* α-cristobalite SiO₂(101) slab bearing 4.9 single silanols (≡Si-OH) per square nanometer of surface, band of the O-H stretch of weakly hydrogen-bonded OH bonded to Hf and Si (one mode per cell) at the reacting site after the step O-HfCl3* + H → O-HfCl2* + HCl (earlier: HfCl4 binds at O-H and loses Cl as HCl), A_cell = 1.6 nm²: DFT-PBEsol (remark: the product may have lower forms) mean length of the stretching bonds 0.992 Å